compound	symmetry	case	theory	remark	result
amorphous In-Ga-Zn-O (In:Ga:Zn = 2:1:1)	-	O atom (bonded to 3 In; 2.06 Å from the defect) at interstitial H (charge +1; as a hydroxyl; nearest metals Zn at 2.5 Å, In at 2.6 Å, In at 2.7 Å, In at 2.9 Å and In at 3.2 Å)	LAK on r²SCAN geometries	such values missed their lab check; a learned potential made the glass	oxygen-17 quadrupolar coupling C_Q 3.37 MHz
rhombohedral YOF	R-3m	In on Y's site, with the pure elements as reservoirs	rev-vdW-DF2 with HSE06 band edges	not checked against measurements	formation energy with the Fermi level at midgap 6.14 eV; lowest-formation-energy charge state at midgap 0.00 e